Computed values

We ran DD-r2SCAN on lanthanum replacing zirconium (LaZr) in ordered Hf<sub>0.5</sub>Zr<sub>0.5</sub>O<sub>2</sub> in #7 (M<sub>tot</sub> = 3 μ_B at q = +2, M<sub>tot</sub> = 2 μ_B at q = +1) (remark: the same atoms are lower as another defect; the spin is unsure; such values missed their lab check) and found that its vertical emission energy for radiative electron capture at charge state +2 is 4.06 eV. We ran HISS on iron replacing zirconium (FeZr) in monoclinic ZrO<sub>2</sub> (M<sub>tot</sub> = 5 μ_B at q = -1, M<sub>tot</sub> = 4 μ_B at q = -2) (remark: such values missed their lab check) and found that its vertical emission energy for radiative electron capture at charge state -1 is 1.39 eV and its vertical optical transition energy for electron ionization at q = -2 is 3.47 eV. We ran DD-r2SCAN on the gallium-indium pair (GaGe–InGe) in Ge-I (M<sub>tot</sub> = 1 μ_B at q = -1, M<sub>tot</sub> = 0 μ_B at q = -2) (remark: the pair isn't bound at some charges; such values missed their lab check) and found that its vertical emission energy for radiative electron capture at charge state -1 is 0.18 eV and its vertical optical ionization energy, hole to the valence band, initial charge state -1 is 0.52 eV. We ran HSE06 on C on O's site next to interstitial H in beta-Ga2O3 in C2/m (on the O site with 3 Ga neighbours at a mean 1.91 Å, net spin 0 μB at charge +3 and 1 μB at charge +2, in a metastable form at charge +3) (remark: it has rearranged away from the named sites; one charge is never the lowest (negative U); such energies were too low in their lab check) and found that its vertical emission energy for radiative electron capture at charge state +3 is 0.69 eV and its vertical optical transition energy for electron ionization at q = +2 is 3.91 eV. When the scandium-copper pair (Sc<sub>Hf</sub>–Cu<sub>i</sub>) in monoclinic HfO<sub>2</sub> (M<sub>tot</sub> = 0 μ_B at q = +2, M<sub>tot</sub> = 1 μ_B at q = +1) is calculated with HISS (remark: such values missed their lab check), the vertical emission energy for radiative electron capture at charge state +2 is 4.16 eV and the vertical optical transition energy for electron ionization at q = +1 is 6.55 eV. We ran DD-r2SCAN on the tin-copper pair (Sn<sub>Si</sub>–Cu<sub>i</sub>) in c-Si (M<sub>tot</sub> = 0 μ_B at q = +1, M<sub>tot</sub> = 1 μ_B at q = 0) (remark: such values missed their lab check) and found that its vertical emission energy for radiative electron capture at charge state +1 is 0.15 eV, its vertical optical transition energy for electron ionization at q = 0 is 0.17 eV, its vertical emission energy for recombination of a valence band hole with the defect in charge state 0 is 0.98 eV and its vertical optical ionization energy, hole to the valence band, initial charge state +1 is 1.00 eV. We ran DD-r2SCAN on copper replacing silicon (CuSi) in sinoite (Si<sub>2</sub>N<sub>2</sub>O) (M<sub>tot</sub> = 4 μ_B at q = +1, M<sub>tot</sub> = 3 μ_B at q = 0) (remark: such values missed their lab check) and found that its vertical emission energy for radiative electron capture at charge state +1 is 5.60 eV, its vertical optical transition energy for electron ionization at q = 0 is 7.54 eV, its vertical emission energy for recombination of a valence band hole with the defect in charge state 0 is 0.51 eV and its vertical optical ionization energy, hole to the valence band, initial charge state +1 is 2.45 eV. We ran r²SCAN on Au on Ti's site in rutile TiO2 in P42/mnm (net spin 1 μB at charge 0 and 0 μB at charge -1, in a metastable form at charge 0 and -1) (remark: one charge is never the lowest (negative U); depends on the cell's size; the host also self-traps holes; a lower state was found; such energies were too low in their lab check) and found that its vertical emission energy for recombination of a valence band hole with the defect in charge state -1 is 0.38 eV and its vertical optical ionization energy, hole to the valence band, initial charge state 0 is 1.75 eV. When lead replacing zinc (PbZn) in zinc-blende ZnS in #216 (M<sub>tot</sub> = 0 μ_B at q = +2, M<sub>tot</sub> = 1 μ_B at q = +1) is calculated with DD-r2SCAN (remark: such values missed their lab check), the vertical emission energy for radiative electron capture at charge state +2 is 2.49 eV, the vertical optical transition energy for electron ionization at q = +1 is 3.65 eV, the vertical emission energy for recombination of a valence band hole with the defect in charge state +1 is 0.29 eV and the vertical optical ionization energy, hole to the valence band, initial charge state +2 is 1.45 eV. When Mg on Zn's site next to interstitial F in InGaZnO4 in P2/m (with its cations ordered, net spin 1 μB at charge 0 and 0 μB at charge -1) is calculated with DD-r2SCAN (remark: the same atoms are lower as another defect; such values missed their lab check), the vertical emission energy for radiative electron capture at charge state 0 is 0.64 eV, the vertical optical transition energy for electron ionization at q = -1 is 3.75 eV, the vertical emission energy for recombination of a valence band hole with the defect in charge state -1 is 0.33 eV and the vertical optical ionization energy, hole to the valence band, initial charge state 0 is 3.44 eV. When Sb on Zn's site in wurtzite ZnO in P63mc (net spin 1 μB at charge +2 and 0 μB at charge +1) is calculated with r²SCAN (remark: one charge is never the lowest (negative U); such energies were too low in their lab check), the vertical emission energy for radiative electron capture at charge state +2 is 0.19 eV and the vertical optical ionization energy, hole to the valence band, initial charge state +2 is 1.07 eV. We ran DD-r2SCAN on the hafnium-vacancy pair (HfSi–VN) in β-Si<sub>3</sub>N<sub>4</sub> in #176 (N site surrounded by 3 Si atoms averaging 1.73 Å away, m<sub>tot</sub>(q = +1) = 0 μB, m<sub>tot</sub>(q = 0) = 1 μB) (remark: such values missed their lab check) and found that its vertical emission energy for radiative electron capture at charge state +1 is 3.40 eV, its vertical optical transition energy for electron ionization at q = 0 is 5.21 eV, its vertical emission energy for recombination of a valence band hole with the defect in charge state 0 is 1.74 eV and its vertical optical ionization energy, hole to the valence band, initial charge state +1 is 3.55 eV. We ran r²SCAN on mercury replacing magnesium (HgMg) in MgO in #225 (M<sub>tot</sub> = 2 μ_B at q = +2, M<sub>tot</sub> = 1 μ_B at q = +1) (remark: one charge would lose its carrier to a band; such energies were too low in their lab check) and found that its vertical emission energy for radiative electron capture at charge state +2 is 4.85 eV and its vertical optical ionization energy, hole to the valence band, initial charge state +2 is 0.84 eV. When the germanium-magnesium pair (GeSi–MgSi) in 4H-SiC (Si(h) and Si(k) sites, total magnetization 2 μ_B (q = 0) and 1 μ_B (q = -1)) is calculated with HSE06 (remark: the pair isn't bound at some charges; such energies were too low in their lab check), the vertical emission energy for radiative electron capture at charge state 0 is 2.14 eV, the vertical optical transition energy for electron ionization at q = -1 is 2.75 eV, the vertical emission energy for recombination of a valence band hole with the defect in charge state -1 is 0.39 eV and the vertical optical ionization energy, hole to the valence band, initial charge state 0 is 1.00 eV. When gold replacing zinc (AuZn) in zinc-blende ZnSe in #216 (M<sub>tot</sub> = 2 μ_B at q = +1, M<sub>tot</sub> = 1 μ_B at q = 0) is calculated with HSE06 (remark: such energies were too low in their lab check), the vertical emission energy for radiative electron capture at charge state +1 is 2.12 eV and the vertical optical ionization energy, hole to the valence band, initial charge state +1 is 0.30 eV. We ran HSE06 on vanadium replacing hafnium in HfSiO<sub>4</sub> in #141 (M<sub>tot</sub> = 1 μ_B at q = 0, M<sub>tot</sub> = 2 μ_B at q = -1) (remark: such energies were too low in their lab check) and found that its vertical emission energy for radiative electron capture at charge state 0 is 3.39 eV, its vertical optical transition energy for electron ionization at q = -1 is 5.84 eV, its vertical emission energy for recombination of a valence band hole with the defect in charge state -1 is 1.40 eV and its vertical optical ionization energy, hole to the valence band, initial charge state 0 is 3.85 eV.